Simulation summary

InAl4P2As3 (I-4m2), Zn incorporated on the In sublattice (Zn_In), 1 in 5; PBEsol; substitution energy: 0.52 eV
SnSi4 (Cm), neutral Sn-on-Si antisite (site 4 of 5), 30-atom cell; r2SCAN; average outward breathing displacement of the defect's nearest neighbours: 0.171 Å; largest atomic shift in the host crystal: 0.175 Å